First-principles data

An O atom (bonded to 1 In, 1 Ga and 1 Zn; 2.67 Å from the defect) at an O vacancy holding one H (charge +1; as H on metal; the missing O was bonded to 3 In and 1 Zn; nearest metals In at 2.1 Å, In at 2.3 Å, In at 2.4 Å, Zn at 2.4 Å and Zn at 3.0 Å) in amorphous InGaZnO$_{4}$ was studied in DFT (r2SCAN) (remark: such values missed their lab check; a learned potential made the glass), where its oxygen-17 quadrupolar coupling C_Q equals 3.21 MHz and its asymmetry η$_{Q}$ of the quadrupole coupling tensor equals 0.70.